compound, symmetry, case, theory, remark, result
rock-salt SrSe, Fm-3m, Se vacancy, r2SCAN+rVV10 with HSE06 band edges, further charges may be stable, no. of unpaired electrons for defect charge +2 0.00; no. of unpaired electrons for defect charge +1 1; no. of unpaired electrons for defect charge 0 0.00
ZnSr₂P₂, Ibam, hole trapped by its own lattice distortion, r2SCAN+rVV10, no self-trapped carrier was found, E_trap 0.00 eV
(120)-oriented perovskite VMnO₃ surface, -, "top layer O (out of MnO₂), then O, MnO (out of MnO₂) and 2 V", r2SCAN, -, half the trace of the surface stress tensor (tensile positive) 0.2 N/m
(01-12)-oriented Au₄LaCa₂Sr surface, R-3m, "top layer a half layer of Ca, then 2 Au", r2SCAN, -, surface energy 0.76 J/m^2
Ca2Ni3CuSi2, P3m1, "(0001) surface, ending in Ca over Ni", r2SCAN, -, work function 3.30 eV
CoAg₂F₆, P4₂/mnm, -, r2SCAN, -, net spin moment 0.00 μB per atom
InGeSe, R-3m, "I dopant on a Se site (ISe), growth conditions giving the lowest defect formation energy", r2SCAN+rVV10 with HSE06 band edges, -, formation energy at the VBM for charge state +1 0.35 eV; formation energy at the VBM for charge state 0 1.09 eV; formation energy at the VBM for charge state -1 2.50 eV
HgCd2Te3, Cmc21, "Cd on Hg's site, in the growth that favours it most", r2SCAN+rVV10 with HSE06 band edges, -, formation energy at the VBM for charge state 0 -0.03 eV